Calculated properties

| compound | symmetry | system | method | remark | result |
|---|---|---|---|---|---|
| Co | P63/mmc, no. 194 | under uniaxial strain perpendicular to (0001), in-plane lattice parameters fixed | DFT (PBEsol) | not checked against measurements; approximate; only a few wavevectors were tested | Cauchy stress at the first lattice instability (soft-phonon type) 32.0 GPa; nominal tensile strain at the onset of instability 10.7 % |
| Ni | Fm-3m | in shear on (110) along [001], other stresses relaxed | DFT (PBEsol) | not checked against measurements; approximate; only a few wavevectors were tested | ideal strength (true stress, limited by elastic instability) 22.7 GPa; shear strain (engineering) at the first loss of stability 17.1 % |
| Rh | Fm-3m | in shear on (001) along [110], other stresses relaxed | r2SCAN meta-GGA | not checked against measurements; approximate; only a few wavevectors were tested | Cauchy stress at the first lattice instability (soft-phonon type) 19.8 GPa; shear strain (engineering) at the first loss of stability 12.1 % |